First-principles data

PBEsol predicts that garnet-type {Ca8Lu4}[Mg4Sc3Al1](Si12)O48 doped with Ce has an a_host of 12.029 Å. PBEsol predicts that garnet-type {Ca8Lu4}[Hf8](Al12)O48 doped with Ce has an a_host of 12.351 Å. VASP (PBE) predicts that {Ca10Y2}[Ga6Mg2](Si12)O48:Ce has an a_host of 12.135 Å, an emission energy of 2.344 eV and a vibrational linewidth at 300 K of 242 meV.